{"compound": "B- and P-doped silica glass with B:P:Si = 3:2:14 (simulated as Si₂₈B₆P₄O₇₅)", "system": "reaction P-O + NH3 → P-NH2 + H-O of one molecule with one P-O bond, one typical scissile bond of 1.57 Å, first coordination shell of the attacked P: 4 O, of the leaving O: 1 P and 1 Si subtending 138°", "method": "r2SCAN on r2SCAN+rVV10 geometries", "remark": "not checked against measurements; the glass is a bond-switching model; other bonds change too", "energy of the molecule beside the bond before it reacts (relative to the free gas and the empty glass) [eV]": -0.23}
{"compound": "amorphous Si₄₀C₄₄H₆₀ (SiC:H, [H] = 42 at.%)", "system": "reaction Si-Si + HF → Si-F + H-Si of one molecule with one Si-Si bond, one 2.47 Å bond screened for low saddle-point energy, nearest neighbours 3 C plus 1 Si for the attacked Si and 3 C plus 1 Si for the leaving Si, whose remaining bonds lie 101°, 110° and 119° from this one", "method": "rev-vdW-DF2 on r2SCAN+rVV10 geometries", "remark": "not checked against measurements; the glass is a bond-switching model", "energy of the molecule beside the bond before it reacts (relative to the free gas and the empty glass) [eV]": 0.32}
{"compound": "amorphous SiBCN with 8 at.% H (Si₂₈B₂₄N₅₄C₈H₁₀ model)", "system": "reaction B-N + H2O → B-OH + H-N of one molecule with one B-N bond, at one 1.44 Å bond picked for a low product, with the attacked B bonded to 2 N and 1 C, and the leaving N to 1 H and 2 B at angles of 104° and 114° to the bond", "method": "r2SCAN on r2SCAN+rVV10 geometries", "remark": "not checked against measurements; the glass is a bond-switching model; this glass's gap and easiest reactions may be those of defects", "energy of the molecule beside the bond before it reacts (relative to the free gas and the empty glass) [eV]": 0.03}
{"compound": "phosphosilicate glass (PSG) with P:Si = 1:8 (Si₃₂P₄O₇₄ model)", "system": "reaction Si-O + NH3 → Si-NH2 + H-O of one molecule with one Si-O bond, for one representative 1.6 Å Si–O bond, attacked Si coordinated by 4 O, leaving O by 2 Si, Si–O–Si angle 161°", "method": "r2SCAN+rVV10", "remark": "not checked against measurements; the glass is a bond-switching model", "energy of the molecule beside the bond before it reacts (relative to the free gas and the empty glass) [eV]": -0.44}
{"compound": "amorphous SiO2", "system": "reaction Si-O + NH3 → Si-NH2 + H-O of one molecule with one Si-O bond, at one 1.63 Å bond picked as typical, with the attacked Si bonded to 4 O, and the leaving O to 2 Si at an angle of 125° to the bond", "method": "r2SCAN+rVV10", "remark": "not checked against measurements; a learned potential made the glass", "energy of the molecule beside the bond before it reacts (relative to the free gas and the empty glass) [eV]": -0.32}
{"compound": "amorphous Si₃₆F₈O₆₈ representing fluorosilicate glass (SiOF) with 7 at.% F", "system": "reaction Si-F + HCl → Si-Cl + HF of one molecule with one Si-F bond, at one 1.58 Å bond selected for a low transition-state energy, attacked Si coordinated by F (1.58 Å) and three O (1.60, 1.61 and 1.61 Å), leaving F by 1 Si", "method": "rev-vdW-DF2 on r2SCAN+rVV10 geometries", "remark": "not checked against measurements; the glass is a bond-switching model", "energy of the molecule beside the bond before it reacts (relative to the free gas and the empty glass) [eV]": -0.20}
{"compound": "porous organosilicate glass (SiCOH) with two methyl groups to three Si (modelled as Si27C18O45H54)", "system": "reaction Si-O + HF → Si-F + H-O of one molecule with one Si-O bond, at one 1.62 Å bond picked for a low transition state, with the attacked Si bonded to 3 O and 1 C, and the leaving O to 2 Si at an angle of 136° to the bond", "method": "PBE0-D3(BJ) on r2SCAN+rVV10 geometries", "remark": "not checked against measurements; the glass is a bond-switching model", "energy of the molecule beside the bond before it reacts (relative to the free gas and the empty glass) [eV]": -0.38}
{"compound": "amorphous hydrogenated silicon carbonitride (a-SiCN:H) containing 39 at.% hydrogen (Si₃₆N₂₂C₂₈H₅₄ model)", "system": "reaction Si-CH3 + HBr → Si-Br + CH4 of one molecule with one Si-CH3 bond, for one representative 1.86 Å Si–C bond, attacked Si coordinated by 2 N and 2 C, leaving C by 3 H and 1 Si, at 110°, 111° and 112° to the breaking bond", "method": "r2SCAN+rVV10", "remark": "not checked against measurements; the glass is a bond-switching model", "energy of the molecule beside the bond before it reacts (relative to the free gas and the empty glass) [eV]": -0.27}
{"compound": "glassy MgSiO₃", "system": "reaction Si-O + HF → Si-F + H-O of one molecule with one Si-O bond, attack at Si with 4 O nearest neighbors, breaking a typical 1.62 Å bond to O, which has 1 Si and 2 Mg neighbors and bond angles of 98° and 130° with that bond", "method": "r2SCAN+rVV10", "remark": "not checked against measurements; a learned potential made the glass; other bonds change too; the search is unsure in glasses with a metal", "energy of the molecule beside the bond before it reacts (relative to the free gas and the empty glass) [eV]": -1.20}
{"compound": "hydrogenated amorphous silicon carbonitride (SiCN:H) with 21% H (modelled as Si46N32C26H28)", "system": "reaction Si-H + HF → Si-F + H2 of one molecule with one Si-H bond, at one 1.49 Å bond picked as typical, with the attacked Si bonded to H at 1.49, N at 1.87, C at 1.88 and C at 1.98 Å, and the leaving H to 1 Si", "method": "PBE0-D3(BJ) on r2SCAN+rVV10 geometries", "remark": "not checked against measurements; the glass is a bond-switching model; this glass's gap and easiest reactions may be those of defects", "energy of the molecule beside the bond before it reacts (relative to the free gas and the empty glass) [eV]": -0.44}
{"compound": "amorphous SiOCN with 11 at.% H (Si₄₀O₄₀N₁₈C₁₀H₁₄ model)", "system": "reaction Si-N + H2O → Si-OH + H-N of one molecule with one Si-N bond, one typical site, r(Si–N) = 1.72 Å, CN of attacked Si = 2 O + 2 N, CN of leaving N = 3 Si, θ(Si–N–Si) = 122°, 127° from the reacting bond", "method": "PBE0-D3(BJ) on r2SCAN+rVV10 geometries", "remark": "not checked against measurements; the glass is a bond-switching model", "energy of the molecule beside the bond before it reacts (relative to the free gas and the empty glass) [eV]": -0.27}
{"compound": "glassy Si₂N₂O", "system": "reaction Si-O + HBr → Si-Br + H-O of one molecule with one Si-O bond, one bond chosen for a low TS, 1.62 Å long, coordination 2 O + 2 N at the attacked Si and 2 Si at the leaving O, angle at that O 120°", "method": "PBE0-D3(BJ) on r2SCAN+rVV10 geometries", "remark": "not checked against measurements; a learned potential made the glass", "energy of the molecule beside the bond before it reacts (relative to the free gas and the empty glass) [eV]": 0.23}
{"compound": "amorphous Si₄₄O₆₆ cell representing SiOₓ at x = 1.5", "system": "reaction Si-Si + HF → Si-F + H-Si of one molecule with one Si-Si bond, at one 2.34 Å bond picked as typical, with the attacked Si bonded to 2 O and 2 Si, and the leaving Si to 4 Si at angles of 96°, 97° and 104° to the bond", "method": "r2SCAN on r2SCAN+rVV10 geometries", "remark": "not checked against measurements; the glass is a bond-switching model", "energy of the molecule beside the bond before it reacts (relative to the free gas and the empty glass) [eV]": 0.04}
{"compound": "amorphous SiN:H containing 20 at.% hydrogen (modeled as Si₄₄N₆₂H₂₆)", "system": "reaction Si-N + NH3 → Si-NH2 + H-N of one molecule with one Si-N bond, one reaction site chosen for its low-lying saddle point, scissile bond 1.78 Å, target Si with a first shell of 1 H and 3 N, leaving N shared by 3 Si at 107° and 120° to the scissile bond", "method": "r2SCAN+rVV10", "remark": "not checked against measurements; the glass is a bond-switching model", "energy of the molecule beside the bond before it reacts (relative to the free gas and the empty glass) [eV]": 0.27}
{"compound": "amorphous Si₄₂C₁₀O₆₄ cell representing H-free SiOC with 9 at.% C", "system": "reaction Si-C + H2O → Si-OH + H-C of one molecule with one Si-C bond, at one 1.98 Å bond picked for a low product, with the attacked Si bonded to 3 O and 1 C, and the leaving C to 4 Si at angles of 108°, 108° and 120° to the bond", "method": "r2SCAN on r2SCAN+rVV10 geometries", "remark": "not checked against measurements; the glass is a bond-switching model; other bonds change too", "energy of the molecule beside the bond before it reacts (relative to the free gas and the empty glass) [eV]": -0.58}
{"compound": "amorphous Si₃₆O₇₅H₆ cell representing SiO₂ with one OH per six silicon atoms", "system": "reaction Si-OH + H2O → Si-OH + H2O of one molecule with one Si-OH bond, one site selected for a low-lying product, d(Si–O) = 1.62 Å, ∠Si–O–H = 116°, attacked Si with 4 O neighbors, leaving O with 1 H and 1 Si", "method": "r2SCAN+rVV10", "remark": "not checked against measurements; the glass is a bond-switching model", "energy of the molecule beside the bond before it reacts (relative to the free gas and the empty glass) [eV]": -0.09}
{"compound": "organosilicate glass (SiCOH) with CH2 as a quarter of its bridges (modelled as Si32C16O48H32)", "system": "reaction Si-C + HCl → Si-Cl + H-C of one molecule with one Si-C bond, at one 1.9 Å bond picked for a low product, with the attacked Si bonded to 1 O and 3 C, and the leaving C to 2 H and 2 Si at angles of 108°, 109° and 117° to the bond", "method": "r2SCAN on r2SCAN+rVV10 geometries", "remark": "not checked against measurements; the glass is a bond-switching model", "energy of the molecule beside the bond before it reacts (relative to the free gas and the empty glass) [eV]": 0.03}
{"compound": "amorphous organosilicate dielectric (SiCOH) averaging 0.33 methyl groups per silicon atom (simulated as Si₃₀C₁₀O₅₅H₃₀)", "system": "reaction Si-O + H2O → Si-OH + H-O of one molecule with one Si-O bond, one bond chosen for a low TS, 1.64 Å long, coordination 3 O + 1 C at the attacked Si and 2 Si at the leaving O, angle at that O 124°", "method": "r2SCAN+rVV10", "remark": "not checked against measurements; the glass is a bond-switching model", "energy of the molecule beside the bond before it reacts (relative to the free gas and the empty glass) [eV]": -0.49}
{"compound": "amorphous carbon-doped silicon oxide (SiCOH) with a methyl/Si molar ratio of unity (represented by Si₂₂C₂₂O₃₃H₆₆)", "system": "reaction Si-CH3 + HCl → Si-Cl + CH4 of one molecule with one Si-CH3 bond, attack on Si bonded to 3 O and 1 C, cleaving one 1.84 Å bond to C that carries 3 H and 1 Si, at 111°, 111° and 112° to that bond, site chosen for low TS energy", "method": "r2SCAN+rVV10", "remark": "not checked against measurements; the glass is a bond-switching model", "energy of the molecule beside the bond before it reacts (relative to the free gas and the empty glass) [eV]": -0.49}
{"compound": "Si₅₂N₅₆H₁₆ model of Si-rich a-SiN:H with 13% hydrogen content", "system": "reaction Si-Si + H2O → Si-OH + H-Si of one molecule with one Si-Si bond, at one 2.37 Å bond picked for a low product, with the attacked Si bonded to 3 N and 1 Si, and the leaving Si to 3 N and 1 Si at angles of 98°, 98° and 117° to the bond", "method": "PBE0-D3(BJ) on r2SCAN+rVV10 geometries", "remark": "not checked against measurements; the glass is a bond-switching model", "energy of the molecule beside the bond before it reacts (relative to the free gas and the empty glass) [eV]": 0.41}
{"compound": "sp²-bonded amorphous BN", "system": "reaction B-N + HF → B-F + H-N of one molecule with one B-N bond, scission of a representative 1.46 Å bond, with 3 N around the attacked boron and 3 B around the leaving nitrogen, whose other bonds lie 121° and 129° from it", "method": "PBE0-D3(BJ) on r2SCAN+rVV10 geometries", "remark": "not checked against measurements; the glass is a bond-switching model", "energy of the molecule beside the bond before it reacts (relative to the free gas and the empty glass) [eV]": -0.42}